DFT results

Calculations on tetragonal BeMgSi₂As₄ in I-4, #82 with DFT-r2SCAN yield a density of 3.82 g/cm³ and an energy above competing phases of 47 meV/atom. Calculations on rhombohedral TaSrN₂ in R-3m, #166 with DFT-PBEsol yield a density of 9.54 g/cm³, an energy above competing phases of 68 meV/atom and a states at Fermi level of 0.33 per eV per atom. Calculations on tetragonal V₄TiC in I4/mmm, #139 with DFT-r2SCAN yield a density of 5.68 g/cm³, a cohesive energy of 5.47 eV/atom and a states at Fermi level of 0.884 per eV per atom. With DFT-r2SCAN, we obtain for TiNbGe4 in F222 a density of 7.45 g/cm³, an energy above competing phases of 37 meV/atom, a cohesive energy of 4.79 eV/atom and a states at Fermi level of 0.34 per eV per atom. With DFT-r2SCAN, we obtain for rhombohedral ErBO₃ in R-3c, #167 a density of 6.53 g/cm³ and an energy above competing phases of 34 meV/atom. With DFT-r2SCAN, we obtain for trigonal Po₂Te in P-3m1, #164 a density of 8.08 g/cm³, an energy above competing phases of 26 meV/atom and a cohesive energy of 2.20 eV/atom. Calculations on orthorhombic TbSb₂ in Cmce, #64 with r2SCAN+rVV10 yield a density of 8.10 g/cm³, an energy above competing phases of 28 meV/atom and a states at Fermi level of 0.25 per eV per atom. Calculations on rhombohedral TiScN₂ in R-3m, #166 with DFT-r2SCAN yield a density of 4.88 g/cm³, an energy above competing phases of -1 meV/atom and a cohesive energy of 6.63 eV/atom. Calculations on cubic VOs₂Si in Fm-3m, #225 with DFT-r2SCAN yield a density of 14.59 g/cm³, an energy above competing phases of -32 meV/atom, a cohesive energy of 6.81 eV/atom and a states at Fermi level of 0.39 per eV per atom. With DFT-r2SCAN, we obtain for B2 MnNi in Pm-3m a density of 7.57 g/cm³, an energy above competing phases of -65 meV/atom, a cohesive energy of 4.23 eV/atom and a states at Fermi level of 0.51 per eV per atom. With r2SCAN+rVV10, we obtain for monoclinic ZrPbTl₃Te₄I in C2/c, #15 a density of 7.37 g/cm³, an energy above competing phases of 56 meV/atom and a cohesive energy of 3.38 eV/atom. Calculations on LaTiO2N in I212121 with DFT-r2SCAN yield a density of 6.29 g/cm³, an energy above competing phases of -17 meV/atom and a cohesive energy of 6.81 eV/atom. Calculations on tetragonal GaCuGeSiAs₄ in I-4, #82 with DFT-r2SCAN yield a density of 5.14 g/cm³, an energy above competing phases of -2 meV/atom and a cohesive energy of 3.53 eV/atom. With DFT-r2SCAN, we obtain for tetragonal Sn₅SrBa₄O₁₅ in P4/mmm, #123 a density of 7.00 g/cm³, an energy above competing phases of 7 meV/atom and a cohesive energy of 5.21 eV/atom. With DFT-r2SCAN, we obtain for tetragonal KIn₄P₄F₂₄Br in I4, #79 a density of 3.47 g/cm³, an energy above competing phases of 57 meV/atom and a cohesive energy of 3.96 eV/atom. With r2SCAN+rVV10, we obtain for PtAsSe in P213 a density of 10.14 g/cm³, an energy above competing phases of 82 meV/atom, a cohesive energy of 4.40 eV/atom and a states at Fermi level of 0.51 per eV per atom.